compound  symmetry  method  remark  result
intermetallic MnRuZn4  P4/mmm  MN15-L  doubtful  density of states within about 0.2 eV of the Fermi level 0.522 states/eV per atom; spin polarisation near the Fermi level -2.21 %; largest spin moment on one atom 3.985 μB
L21 VFe2Ga  -  r2SCAN  -  formation energy -0.13 eV/atom